DFT results

Task: estimate the SCAN+rVV10 result for CsKScInCl6 in R3, #146 (remark: doubtful).
Answer: conduction-band effective mass 1.60 m_0

Task: estimate the optB86b-vdW result for Na2YInO4 in P2/m.
Answer: conduction-band effective mass 0.32 m_0

Task: estimate the DFT-PBEsol result for rock-salt CsF in Fm-3m, #225 (uniaxial strain ε = +1.6% along [001]).
Answer: conduction-band effective mass 0.40 m_0

Q: What does DFT-r2SCAN give for RbNaMg2Bi2 in P4mm?
A: The conduction-band effective mass is 0.08 m_0.

Task: estimate the TASK result for Pt2Cl5F3 in Cm, #8.
Answer: conduction-band effective mass 0.82 m_0

Task: estimate the DFT-r2SCAN result for Mg3BN3 in P4/mmm, #123.
Answer: conduction-band effective mass 0.30 m_0

Q: What does DFT-PBEsol give for KC2O2 in C2/m, #12?
A: The conduction-band effective mass is 4.26 m_0.

Q: What does DFT-r2SCAN give for MgZn2C3N6 in C2/m, #12?
A: The conduction-band effective mass is 0.78 m_0.

Q: What does DFT-r2SCAN give for CsTlCu2Cl4 in I222, #23 (remark: doubtful)?
A: The conduction-band effective mass is 1.13 m_0.

Task: estimate the DFT-r2SCAN result for AgMg2GaSe4 in I-42m, #121.
Answer: conduction-band effective mass 0.17 m_0

Task: estimate the TASK result for KRbLaYTe4 in P2/m, #10 (remark: doubtful).
Answer: conduction-band effective mass 0.63 m_0

Task: estimate the DFT-PBEsol result for HfPdGe in F-43m, #216.
Answer: conduction-band effective mass 0.63 m_0